Calculated properties

Task: estimate the r2SCAN meta-GGA result for La₆Ir₄Pd (I4̄2m).
Answer: nearest-neighbour La–Pd distance 2.93 angstrom, nearest-neighbour Ir–Pd distance 2.98 angstrom and nearest-neighbour La–Ir distance 2.99 angstrom

Task: estimate the r²SCAN+rVV10 result for Ba2TiAs2 (Ibam).
Answer: average atomic basin volume of barium from Bader analysis 30.4 Å3, average atomic basin volume of titanium from Bader analysis 12.6 Å3 and average atomic basin volume of arsenic from Bader analysis 39.3 Å3

Q: What does r²SCAN+rVV10 shifted to the HSE06 gap give for Cd(IO3)2 (P212121)?
A: The long-wavelength limit of the optical refractive index n_∞ is 2.03, the electronic dielectric constant is 4.11, the n(589 nm) is 2.08, the birefringence Δn at long wavelengths is 0.036, the Δn at 589 nm is 0.041 and the Abbe value is 25.

Task: estimate the r2SCAN meta-GGA result for ScRu₂Bi (Fm3̄m).
Answer: colour parameter L* 78, redness (a*) 5, yellowness (b*) 1 and C*_ab 5

Task: estimate the r2SCAN meta-GGA result for La₂Au₃ZnSi₄ (P4̄m2).
Answer: unscreened Drude plasma energy 3.81 eV, smallest principal Drude plasma energy ħω_p 2.74 eV, lowest plasmon energy 13.55 eV, solar absorptance α_s (opaque) 43 %, visible light transmittance of a 10 nm film 22 % and hyperbolic spectral bandwidth Δ(ħω) 0.00 eV

Q: What does r2SCAN meta-GGA give for Sc₆CoZn₅ (Cmmm)?
A: The ρλ figure of merit along the worst transport axis is 28.2 ×10⁻¹⁶ Ω m².

Q: What does r2SCAN meta-GGA give for Y2MgPd2 (P4/mbm)?
A: The per-atom electron population of the occupied Y(4d) states is 2.1, the Y 4d-band center vs. E_F (occupied states) is -2.25 eV, the per-atom electron population of the occupied Pd(4d) states is 9.4 and the Pd 4d-band center vs. E_F (occupied states) is -3.49 eV.

Task: estimate the r2SCAN meta-GGA result for CrMnRhGe (F-43m).
Answer: R at λ = 450 nm 45 %, R at λ = 550 nm 46 %, R at λ = 633 nm 47 % and R at λ = 650 nm 47 %

Q: What does r2SCAN meta-GGA give for SrInSn4 (Immm)?
A: The volume is 29.5 Å3/atom.

Task: estimate the r2SCAN meta-GGA result for Pd₇Ga₃ (C2/m).
Answer: per-atom electron population of the occupied Pd(4d) states 9.3, Pd 4d-band center vs. E_F (occupied states) -3.02 eV, per-atom electron population of the occupied Ga(4s) states 1.2, Ga 4s-band center vs. E_F (occupied states) -6.99 eV, per-atom electron population of the occupied Ga(4p) states 2.0 and Ga 4p-band center vs. E_F (occupied states) -3.99 eV

Q: What does r2SCAN meta-GGA give for Eu3(BO3)2F3 (C2/c)?
A: The net magnetic moment μ is 1.29 μB per atom.

Task: estimate the r²SCAN+rVV10 shifted to the HSE06 gap result for Na2Pb3PuSe6 (C2/m).
Answer: theoretical energy difference ΔE (absorption onset minus band gap) 0.24 eV, direct optical absorption onset E_onset at 10 μm⁻¹ 1.55 eV, linear absorption coefficient (direct transitions, 589 nm) 11 per μm and η_max of an ideal 0.5 μm thick solar cell (direct transitions only) 22.4 %